HfCu2 (space group P6/mmm) by r2SCAN, harmonic => r2SCAN-calculated lowest optical vibrational frequency at Γ (minus sign for imaginary modes) 121 1/cm, highest Γ-point phonon frequency without LO-TO splitting (r2SCAN) 241 1/cm, softest cell-doubling zone-boundary phonon in r2SCAN (imaginary frequencies given as negative) -21 1/cm, largest-magnitude imaginary frequency in the r2SCAN phonon spectrum (shown as negative, 0 if none) -21 1/cm, ω_max (r2SCAN) 253 1/cm
Ti5Re4Al (space group P4/mmm) by r2SCAN, harmonic => r2SCAN-calculated lowest optical vibrational frequency at Γ (minus sign for imaginary modes) 58 1/cm, highest Γ-point phonon frequency without LO-TO splitting (r2SCAN) 361 1/cm, softest cell-doubling zone-boundary phonon in r2SCAN (imaginary frequencies given as negative) 28 1/cm, largest-magnitude imaginary frequency in the r2SCAN phonon spectrum (shown as negative, 0 if none) 0 1/cm, ω_max (r2SCAN) 384 1/cm, r²SCAN mean phonon frequency 210 1/cm
Sc2TaC2 (space group P-3m1) by r2SCAN, harmonic => r2SCAN-calculated lowest optical vibrational frequency at Γ (minus sign for imaginary modes) 174 1/cm, highest Γ-point phonon frequency without LO-TO splitting (r2SCAN) 661 1/cm, softest cell-doubling zone-boundary phonon in r2SCAN (imaginary frequencies given as negative) 36 1/cm, largest-magnitude imaginary frequency in the r2SCAN phonon spectrum (shown as negative, 0 if none) 0 1/cm, ω_max (r2SCAN) 679 1/cm, r²SCAN mean phonon frequency 360 1/cm
BaAg2F4 (space group I41/a) by r2SCAN, harmonic => r2SCAN-calculated lowest optical vibrational frequency at Γ (minus sign for imaginary modes) -8 1/cm, highest Γ-point phonon frequency without LO-TO splitting (r2SCAN) 347 1/cm, softest cell-doubling zone-boundary phonon in r2SCAN (imaginary frequencies given as negative) -19 1/cm, largest-magnitude imaginary frequency in the r2SCAN phonon spectrum (shown as negative, 0 if none) -19 1/cm, ω_max (r2SCAN) 376 1/cm
Sr5Ge3 (space group I4/mcm) by r2SCAN, harmonic => r2SCAN-calculated lowest optical vibrational frequency at Γ (minus sign for imaginary modes) 31 1/cm, highest Γ-point phonon frequency without LO-TO splitting (r2SCAN) 200 1/cm, softest cell-doubling zone-boundary phonon in r2SCAN (imaginary frequencies given as negative) -8 1/cm, largest-magnitude imaginary frequency in the r2SCAN phonon spectrum (shown as negative, 0 if none) -8 1/cm, ω_max (r2SCAN) 200 1/cm
SrCa2Zn2 (space group Cmmm) by r2SCAN, harmonic => r2SCAN-calculated lowest optical vibrational frequency at Γ (minus sign for imaginary modes) 69 1/cm, highest Γ-point phonon frequency without LO-TO splitting (r2SCAN) 171 1/cm, softest cell-doubling zone-boundary phonon in r2SCAN (imaginary frequencies given as negative) 41 1/cm, largest-magnitude imaginary frequency in the r2SCAN phonon spectrum (shown as negative, 0 if none) 0 1/cm, ω_max (r2SCAN) 173 1/cm, r²SCAN mean phonon frequency 110 1/cm
Zr5Al3N (space group P63/mcm) by r2SCAN, harmonic => r2SCAN-calculated lowest optical vibrational frequency at Γ (minus sign for imaginary modes) 22 1/cm, highest Γ-point phonon frequency without LO-TO splitting (r2SCAN) 570 1/cm, softest cell-doubling zone-boundary phonon in r2SCAN (imaginary frequencies given as negative) 30 1/cm, largest-magnitude imaginary frequency in the r2SCAN phonon spectrum (shown as negative, 0 if none) 0 1/cm, ω_max (r2SCAN) 570 1/cm, r²SCAN mean phonon frequency 222 1/cm
KSi2O3N (space group P6322) by r2SCAN, harmonic => r2SCAN-calculated lowest optical vibrational frequency at Γ (minus sign for imaginary modes) 64 1/cm, highest Γ-point phonon frequency without LO-TO splitting (r2SCAN) 1378 1/cm, softest cell-doubling zone-boundary phonon in r2SCAN (imaginary frequencies given as negative) 39 1/cm, ω_max (r2SCAN) 1387 1/cm, r²SCAN mean phonon frequency 494 1/cm, first phonon band gap edge ratio from r2SCAN (upper/lower, 1 when there is no gap) 1.21